Simulation summary

At the r2SCAN level, Mn5Co (Cmmm) shows a V/N of 13.6 Å^3/atom.
According to r2SCAN, tetragonal Co2SiV (I4/mmm, #139) (treated as non-magnetic) has a V/N of 10.9 Å^3/atom.
According to r2SCAN, triclinic Mg8O16V5 (P-1, #2) has a V/N of 10.1 Å^3/atom.
At the r2SCAN level, rhombohedral AuPSi (R3m, #160) shows a V/N of 20.3 Å^3/atom.